Simulation summary

process e⁻ + NCl₃ → NCl₂⁻ + Cl (DEA, gas phase, product anion as loosely associated fragments) by r2SCAN-D4//ωB97X-D3(BJ) (remark: not checked against measurements) -> thermochemical threshold at 0 K -0.83 eV
monoclinic zirconia, Zr monovacancy, charge -3, spin 1/2, about C1 symmetry, nucleus: O with 4 Zr at 2.18 to 2.30 Å and 1 O at 2.20 Å, 2.2 Å from the atom with the most spin by r2SCAN on HSE06 geometries (remark: this charge is never the stable one) -> ¹⁷O C_Q -3.19 MHz, N↑ − N↓ in the atom's Voronoi cell 0.214 electrons
gas-phase dissociative ionization e⁻ + Zr(NH2)2(NMe2) → Zr(NH2)(NMe2) + NH2⁺ + 2 e⁻ by B2GP-PLYP-D3(BJ)//ωB97X-D3(BJ) (remark: not checked against measurements; a ground state's spin is unsure) -> thermochemical threshold at 0 K 15.63 eV
H-terminated Ge(110) (one H per surface Ge atom), etch step (*Ge)(*GeH)2GeH + HBr(g) → (*Ge)(*GeH)2GeBr + H2(g) (HBr replacing H), A_cell = 1.36 nm² by transition-state theory on RPBE//r2SCAN+rVV10 (remark: r2SCAN+rVV10 missed its lab check on barriers) -> decadic logarithm of the barrier-crossing frequency per vacant site in s⁻¹ from the gas at 1 Torr and 25 °C -17.0, decadic logarithm of the barrier-crossing frequency per vacant site in s⁻¹ from the gas at 1 Torr and 250 °C -8.2, decadic logarithm of the barrier-crossing frequency per vacant site in s⁻¹ from the gas at 1 Torr and 600 °C -3.4
InGaZnO₄ in the amorphous state, Ga atom (bonded to 4 O; 2.92 Å from the defect) at interstitial H (charge +1; as a hydroxyl; nearest metals In at 2.5 Å, In at 2.7 Å, Ga at 2.7 Å, Ga at 2.9 Å and In at 3.1 Å) by DFT-r2SCAN (remark: such values missed their lab check; a learned potential made the glass) -> NQCC C_Q for Ga-71 15.3 MHz, quadrupole asymmetry parameter η 0.68
bare Ru(0001) versus amorphous TiO2 with 4.1 OH per nm², initial uptake of tricarbonyl(trimethylenemethane)ruthenium after the inhibitor butanal (100 Pa; a full layer wherever it stays), precursor at 10 Pa by transition-state theory on r2SCAN+rVV10 (no better than guessing on published processes) (remark: this method missed its lab check on sticking probabilities; first steps on ideal surfaces, not a film's selectivity; one patch of a glass that a learned potential made; the limits are for a further step that takes 1 s or no time; this approach missed its lab check on selectivity; uptake on Ru(0001) may be too high; uptake on TiO2 is rough) -> lower bound on log10 of the ratio of uptake rates, Ru(0001) to TiO₂, at 350 °C -1.3, upper bound of log_10(r_Ru(0001)/r_TiO₂), r = uptake rate, at 350 °C 0.5
gas-phase dissociative electron attachment e⁻ + Ru(allyl)Br(CO)2 → Ru(allyl)Br(CO)⁻ + CO by ωB97M-V//ωB97X-D3(BJ) (remark: not checked against measurements) -> thermochemical threshold at 0 K -0.69 eV
(010)-oriented monoclinic HfO₂ between two (001)-oriented TiN electrodes with O added at an areal density of 3.7 nm⁻², Ti atom (bonded to 1 H at 1.92 Å and 5 N at 1.99 to 2.16 Å; bonded to the added H; 2.1 Å into the electrode from the electrode's outer plane) at interstitial H (2.7 Å into the electrode from the electrode's outer plane) in a stack by DFT-r2SCAN (remark: one small model of the interface) -> Bader charge on Ti in the ground state 1.81 e
gas-phase dissociation SiCl3(OPh)⁻ → SiCl3⁻ + OPh by ωB97M-V//ωB97X-D3(BJ) (remark: not checked against measurements) -> ΔE of dissociation at 0 K 1.70 eV
alpha-quartz silica in P3₂21, no. 154, H–H defect pair (Hᵢ–Hᵢ), charge -1, spin 1/2, about C2 symmetry, nucleus: H with 1 H at 1.39 Å and 1 Si at 1.63 Å, part of the defect and with the most spin, mean of 2 alike by DFT-HSE06 (remark: this charge is never the stable one) -> smallest-magnitude principal value of the ¹H hyperfine tensor 657 MHz, median-magnitude eigenvalue of A(¹H) 658 MHz, strongest principal component of the ¹H hyperfine interaction 678 MHz
InP:Bi (F-43m, [Bi] = 1.2×10²¹ cm⁻³, 6.25% of the P sublattice), non-SOC calculation, ordered array of charge-neutral dopants, undoped r2SCAN+rVV10 cell parameters by DFT-r2SCAN (remark: not checked against measurements) -> mean energy of the Bi p level in the valence band (above the valence band edge) -0.77 eV, bottom of the Bi p level in the valence band (above the valence band edge) -1.03 eV, top of the Bi p level in the valence band (above the valence band edge) -0.66 eV, filling of the Bi p level in the valence band 100 %, share on Bi of the Bi p level in the valence band 28 %
bare Pt(111), one impact of a neutral 6.8 eV Xe atom, incident at 30° from the normal, on a line that passes 1.38 Å from Pt at the top and 1.86 Å from Pt at the top, slab at 0 K, depths below the host's highest atom, negative above it by r2SCAN molecular dynamics (remark: one trajectory, not a mean) -> projectile depth d(t = 122.8 fs) -1.86 angstrom, projectile depth d(t = 152.8 fs) -2.08 angstrom, projectile depth d(t = 211.7 fs) -2.82 angstrom, projectile depth d(t = 240.4 fs) -3.22 angstrom, projectile depth d(t = 269.2 fs) -3.62 angstrom, projectile depth d(t = 327 fs) -4.40 angstrom
α-SnO in P4/nmm, vacancy of O next to a vacancy of O, charge +2, atom: O with 4 Sn at 2.15 to 2.43 Å, 2.4 Å from the defect by DFT-r2SCAN (remark: the vacancy's electrons may be shared out unevenly) -> ground-state Bader charge of O -1.31 e, Δq_Bader(O) relative to the pristine bulk 0.01 e
TiSi₂O₆ in the amorphous state, one H2 molecule, transition state, bottleneck of one cell, ring atoms: 1 Ti, 7 Si and 8 O, center to nearest atom of unperturbed glass: 1.78 Å, shortest contact: 2.24 Å for H–O by r2SCAN+rVV10 (remark: a learned potential made the glass) -> total Bader charge of the molecule 0.00 e, length of the intramolecular bond (r_intra) 0.739 angstrom, maximum host-atom displacement 0.98 angstrom, deformation energy of the glass 0.15 eV
TiSi in Pnma, randomly placed Si vacancies, 6.2 per 100 lattice sites, or 12% of the Si sites by DFT-PBEsol -> N(E_F) 0.72 states/(eV atom)
clean cobalt (0001) surface, reaction AcOH → OAc* + H* (by O-H scission; AcOH = acetic acid), in-plane cell area 0.84 nm² by r2SCAN+rVV10 (remark: this method missed its lab check on barriers) -> energy barrier with respect to the adsorbed state 0.25 eV, ΔE_TS (vs. separated reactants) -0.61 eV